SCAN gives BaBi2Hf in R-3m, no. 166 (remark: doubtful: it includes the strain energy of another functional's geometry) a formation energy from the elements of -0.6 eV/atom.